First-principles data

formula, space group, system, theory, average DOS within approximately ±0.4 eV of the Fermi level [states/eV per atom]
tetragonal Cu2ZnAlSe4, "I-42m, #121", "Si(Al) center, 1 out of 4", PBEsol, 0.434